Calculated properties

loss of OH⁺ from gaseous WF(OH)⁺ to leave neutral WF by ωB97M-V//ωB97X-D3(BJ) (remark: not checked against measurements) -> 0 K dissociation energy 10.70 eV
aqueous conversion of [Fe(NH3)6]²⁺ (octahedral, quintet) to [Fe(NH3)6]²⁺ (octahedral, singlet) by ωB97M-V/SMD//B3LYP-D4 with no outer waters (remark: not checked against measurements) -> standard Gibbs free energy change at 25 °C 39.2 kJ/mol
surface reaction C2H5* → C2H4* + H* on the Ni-terminated δ-Ni2Si(100) surface (axes b < a < c) by r2SCAN+rVV10//rev-vdW-DF2 (remark: not checked against measurements) -> reaction energy E_rxn, non-interacting separate adsorbates -0.14 eV
GaAs:Ge (F-43m, [Ge] = 1.4×10²¹ cm⁻³, 6.25% of the Ga sublattice), periodic array of neutral dopants, at the undoped r2SCAN lattice, no spin-orbit coupling by DFT-r2SCAN (remark: not checked against measurements; the band is ill-defined at some k-points; the mass is rough, as the band is strongly mixed) -> band velocity at EF normalised to the undoped value after correction for band folding by the dopant array 0.97
wurtzite AlN doped with Ge (6.25% of cation sites), charge-compensated by cation vacancies (2.08% of cation sites), stress-free, one quasi-random Al44Ge3N48 cell, lowest unconstrained path found for polarization reversal in 48 formula units by r2SCAN+rVV10 -> volume per cation site (TS) 21.21 Å3, lattice parameter ratio c/a of the transition-state structure 1.614, theoretical band gap (at the transition state) 3.1 eV
the gas-phase reaction WF → W + F by a collision-limit estimate on ωB97M(2)//PBE0-D3(BJ) (remark: not checked against measurements; a ground state's spin is unsure) -> log10 of the upper limit to the high-pressure-limit rate constant (s⁻¹) at 200 °C -43.2, log10 of the upper limit to the high-pressure-limit rate constant (s⁻¹) at 300 °C -33.1, log10 of the upper limit to the high-pressure-limit rate constant (s⁻¹) at 400 °C -26.0
clean CoSi2(111) with the surface stacking sequence Si/Co/Si, Cl atom (bonded to Si and Co of the surface) of adsorbed atomic Cl, coverage 0.91 per nm² by PBEsol ΔSCF on r2SCAN+rVV10 geometries (remark: its lab check passed, but had no case like this) -> Cl 2p3/2 core-electron binding energy (CEBE) from EF on a scale anchored to one measured line 198.87 eV
reaction Ge(OH)4(g) + e⁻ → Ge(OH)3⁺(g) + OH(g) + 2e⁻ by r2SCAN-D4//ωB97X-D3(BJ) (remark: not checked against measurements) -> 0 K thermochemical threshold energy 12.04 eV
tetragonal (P42/nmc) HfO2 with Gd on 6.25% of the cation sites and Nb on 6.25% of the cation sites, stress-free, one quasi-random Hf28Gd2Nb2O64 cell by DFT-r2SCAN (remark: the same calculation in r2SCAN+rVV10 missed its lab check; the tetragonal cell is distorted, and is tetragonal only on average; linear only in small fields) -> mean static dielectric constant at fixed strain 47.0, ε_min^S (static, smallest principal value) 20.4, intermediate principal value of the clamped static dielectric tensor 47.8, largest eigenvalue of the static dielectric tensor at fixed strain 72.8
interstitial H in a stack of monoclinic HfO2(010) between TiN(001) electrodes with 7.5 more O per nm², 2.1 Å from the electrode's outer plane at interface 1, 9.4×10¹³ per cm² by DFT-PBEsol (remark: one site in one model; only its sign was checked against measurements) -> ΔΦB,n (> 0 when the effective work function increases) -0.01 eV
gaseous Ir(OAc)3, name: tris(acetato)iridium by binary-encounter-Bethe (BEB) theory on Hartree-Fock orbitals with an ωB97M-V threshold (remark: not checked against measurements; Hartree-Fock's electronic state may differ from DFT's) -> peak electron-impact TICS 25.3 Å², peak position of the electron-impact ionization cross section 91 eV
amorphous SiO2 with 2.1 OSiMe3 and 2.1 OH per nm², surface C atom (bonded to 3 H, and to Mo of the adsorbate; 1.0 Å below the adsorbate-free surface's top heavy atom) beside reacted MoF6 (split into CH3F5Mo (with CH3 from the slab, with no bond to the surface) and F (on Si)), coverage 0.69 per nm² by r2SCAN+rVV10 (remark: one small patch, and a learned potential made the glass; the surface is metastable, as it has a lower form; other products may be lower) -> min. C-H bond distance 1.08 Å, longest C–H bond length 1.09 Å, length of the C-Mo bond to the adsorbed species 2.13 Å
slab model of the monoclinic HfO2 (111) surface (P21/c, free-standing, 5 cation layers), with 1 NH3 taken up on each face per 49 Å² cell by r2SCAN+rVV10 (remark: not checked against measurements) -> E_surf (mean of both faces, relative to the crystal and free NH3 at 0 K) 1.2 J m⁻², formation energy relative to monoclinic P21/c bulk and gas-phase NH3 at 0 K 355.9 meV per cation, ΔE per adsorbed NH3 with respect to the clean film (negative when adsorption is favored) -1.688 eV
cubic rhodium (space group Fm-3m), diffusion of interstitial boron, path: the lowest for long-range travel by DFT-PBEsol (remark: this method missed its lab check) -> Em(ΔV/V0 = -1.5%, hydrostatic strain) 2.392 eV, Em(ΔV/V0 = +1.5%, hydrostatic strain) 2.224 eV, migration energy at -2% biaxial strain in the (111) plane for the most favorable orientation 2.226 eV, Em under [100] uniaxial stress at -1% strain (most favourable orientation) 2.322 eV, Em under [100] uniaxial stress at +1% strain (most favourable orientation) 2.278 eV
hfac loss from SiOC(CF3)(CHC(CF3)(O))* to give Si* and hfac* on Ir(111), hfac: hexafluoroacetylacetonate by r2SCAN+rVV10//rev-vdW-DF2 (remark: not checked against measurements) -> reaction energy E_rxn, non-interacting separate adsorbates 0.37 eV
Cu at the Σ13 (31-40) symmetric tilt grain boundary about [0001] in hcp Ru, one solute atom per 0.83 nm² by DFT-PBEsol (remark: only its sign in r2SCAN was checked against measurements) -> free-surface minus interface segregation energy per solute atom (Rice-Wang, negative = embrittling), with the most stable site on either fracture surface -0.88 eV
aqueous cleavage of the Ga-O bond of Ga(OH)2(H2O)-OZn(OH)(H2O)2 (a cluster model of an oxide of In, Ga, Zn or Sn, such as IGZO or ITO) by HF with H3O⁺, 3 further explicit waters, etchant at 1 mol/L, its parts already together, a path on which the metal first binds the new group by ωB97M-V/SMD//B3LYP-D4 (remark: this method missed its lab check; the metal has fewer neighbors than in many solids, so may react far more easily than its film; the metal may hold too few waters; ωB97M-V's barriers on metals are below measured ones; forms with a further bridge, which can be much lower, were left out) -> largest free energy barrier at 25 °C measured from the reactants or any preceding minimum 68.6 kJ/mol, base-10 logarithm of the per-bond Eyring rate in s⁻¹ at 25 °C and a pre-associated etchant concentration of 1 mol L⁻¹ 0.8
amorphous InGaZnO4 (cooled at 270 K/ps), O atom (bonded to 3 In and 1 Zn; 3.74 Å from the defect) at interstitial H (charge -1; as a hydroxyl; nearest metals In at 2.7 Å, In at 2.8 Å, Ga at 3.2 Å, In at 3.5 Å and Zn at 3.5 Å) by DFT-r2SCAN (remark: not checked against measurements; a learned potential made the glass; it may ionize in a larger cell; metals trap two of the electrons, and in HSE06 such forms are almost never as stable as charge +1; without the cell's charged background, about 0.2 eV higher per unit of positive charge; with the core hole its sign may differ) -> initial-state O 1s core-level shift (CLS) from the mean O binding energy in the defect-free film 0.43 eV, change in the atom's initial-state O 1s binding energy on introducing the defect -0.22 eV
cubic copper (space group Fm-3m), (331) surface plane, unreconstructed, vicinal to (111) by LDA on rescaled PBEsol geometries (remark: not checked against measurements) -> workfunction 4.8 eV [experiment: Cu (Fm-3m): work function = 4.59 eV]
the second transition state in the aqueous cleavage of the Ge-Si bond of GeH(SiH3)(OH)-SiH3 (a cluster model of SiGe) by F⁻, 3 further explicit waters, etchant at 1 mol/L, direct path with no adduct; at this point: H transfer by ωB97M-V/SMD//B3LYP-D4 -> intrinsic atomic orbital partial charge on the central germanium atom 1.04 e, IAO charge on the leaving Si -0.04 e
reaction AlH(acac)* → Al(acac)* + H* on Ni(111), acac: acetylacetonate by rev-vdW-DF2 (remark: this method missed its lab check) -> transition-state energy relative to the adsorbed reactant 0.03 eV
amorphous ternary oxide containing gallium and zinc in a mole ratio of 1 to 2, Zn atom (bonded to 4 O; 3.25 Å from the defect) at interstitial H (charge -1; as a hydroxyl; nearest metals Zn at 2.5 Å, Zn at 2.7 Å, Zn at 2.8 Å, Ga at 2.9 Å and Ga at 3.0 Å) by LAK on r2SCAN geometries (remark: such values missed their lab check; a learned potential made the glass; it may ionize in a larger cell; metals trap two of the electrons, and in HSE06 such forms are almost never as stable as charge +1) -> ⁶⁷Zn quadrupole coupling constant (C_Q) -21.2 MHz
TiCl4(ads) on surface-fluorinated α-phase Al2O3(0001) with 15.3 bridging F per 100 Å², coverage 0.73 per nm², intact by HSE06-D3//r2SCAN+rVV10 (remark: not checked against measurements) -> E_slab+ads − E_slab − E_ads,free -0.51 eV
Ge(100)-(2×1) with 0.5 ML OH and 0.5 ML H (one of each on every dimer, OH all on one side of the row), band of the symmetric Si-C stretch of CH3 bonded to Si (one mode per cell) at the reacting site after the step O-H* + SiMe3(NMe2) → O-SiMe3* + HNMe2, 1.3 nm² cell by DFT-PBEsol (remark: the product may have lower forms) -> wave number (harmonic) 619 cm⁻¹
wurtzite AlN with Mg on 8.33% of the cation sites and Si on 8.33% of the cation sites, (0001) film at +2% biaxial strain, one quasi-random Al40Mg4Si4N48 cell by DFT-r2SCAN (remark: not checked against measurements) -> a-axis lattice parameter 3.175 Å, lattice constant c 4.930 Å
β-Si3N4(0001) with 6.0 OH and 6.0 NH per nm², etch step (*N)2(*NH)Si(OH) + HF(g) → (*N)(*NH)SiF(OH) + *NH (HF breaking the Si-N back bond (to *N)), 1.50 nm² cell by transition-state theory on RPBE//r2SCAN+rVV10 (remark: r2SCAN+rVV10 missed its lab check on barriers; the surface is metastable, as it has a lower form) -> log10 of the reaction rate per free site in s⁻¹ from the gas phase at 1 Torr and 25 °C -17.3, log10 of the reaction rate per free site in s⁻¹ from the gas phase at 1 Torr and 250 °C -8.9, log10 of the reaction rate per free site in s⁻¹ from the gas phase at 1 Torr and 600 °C -4.4, log10 of the rate constant in s⁻¹ for reaction from the adsorbed state at 25 °C -10.6, log10 of the rate constant in s⁻¹ for reaction from the adsorbed state at 250 °C -0.9
Cr diffusion along the Σ7 (321)[-111] symmetric tilt grain boundary in fcc Au by RPBE (remark: the same calculation in r2SCAN missed its lab check) -> E_seg relative to the most stable bulk Au site (negative = bound) -0.01 eV
TiO2 (rutile), (100) film at +3% biaxial strain, space group Pnn2, the ideal rutile cell's axes by r2SCAN+rVV10 (remark: not checked against measurements) -> cell length a 4.438 Å, lattice parameter b 4.721 Å, lattice parameter c 3.039 Å, V/f.u. 31.84 Å3
a-InGaZnO (In:Ga:Zn = 4:1:1), O atom (neighbours Ga at 1.83 Å (which has 5 O), In at 2.09 Å (6 O), In at 2.18 Å (5 O)), defect-free, quenched sample 3, 1 eV broadening, energy scale calibrated to ZnO's measured peak by LAK with a full core hole on r2SCAN geometries (remark: not checked against measurements; a learned potential made the glass) -> O K-edge absorption intensity at the top of peak 1 of 3 (as a cross section) 0.80 Mb, oxygen K-edge photoabsorption cross section at peak 2 of 3 0.99 Mb, σ_peak (O K-edge XAS, peak 3 of 3) 0.32 Mb
gaseous BF2(NH3), name: amminedifluoroboron by B2GP-PLYP-D3(BJ)//ωB97X-D3(BJ) (remark: not checked against measurements; a structure keeps a stray imaginary mode) -> adiabatic ionization energy 5.32 eV
gaseous NbI3⁻, quartet, anion of: niobium triiodide by B2GP-PLYP-D3(BJ)//ωB97X-D3(BJ) (remark: the doublet is spin-contaminated, so the true gap may differ much) -> E_elec(S = 1/2) − E_elec(S = 3/2) 0.57 eV
a-InGaZnO (In:Ga:Zn = 2:1:1), O atom (bonded to 2 In and 1 Ga; 3.93 Å from the defect) at interstitial H (charge -1; as a hydroxyl; nearest metals In at 2.8 Å, In at 2.8 Å, In at 2.9 Å, In at 3.0 Å and In at 3.1 Å) by LAK on r2SCAN geometries (remark: such values missed their lab check; a learned potential made the glass; it may ionize in a larger cell; metals trap two of the electrons, and in HSE06 such forms are almost never as stable as charge +1; includes a lasting rearrangement of the glass) -> ¹⁷O quadrupolar coupling constant C_Q 5.80 MHz